Calculated properties

* reaction CH* → C* + H* on Si-terminated NiSi₂(111): rev-vdW-DF2 (remark: not checked against measurements) ΔE of reaction with adsorbates at infinite separation 1.03 eV
* adsorbed Si(CH₃)(CHCH₂) on Al-terminated θ-CuAl₂(001): r2SCAN+rVV10//rev-vdW-DF2 (remark: the same calculation in rev-vdW-DF2 missed its lab check) ΔEf (vs. CH₄(g), SiH₄(g), H₂(g)) 1.76 eV
* zinc-blende AlAs, Ru atom occupying an Al lattice site: r2SCAN with HSE06 band edges zero-phonon energy for electron capture at a centre of charge +1 1.07 eV, E_rel (e⁻ capture at q = +1) 0.23 eV, avg. phonon energy (e⁻ capture at q = +1) 33 meV, lower bound on the HR factor for electron capture at charge +1 7.1, classical electron capture barrier ΔEb (initial charge +1) 0.77 eV, emission linewidth at 300 K for electron capture by the +1 charge state 0.27 eV
* IrHCl₂ adsorbate on Ir(111): rev-vdW-DF2 (remark: some starts fell apart, so it may be short-lived) d_min(Ir_ads-Ir_surf) 2.49 angstrom, shortest adsorbate-to-substrate Cl–Ir bond distance 2.40 angstrom, shortest adsorbate-to-substrate H–Ir bond distance 1.82 angstrom, longest Ir–Cl bond in the adsorbed species 2.45 angstrom, d_Ir–H of the adsorbed species 1.71 angstrom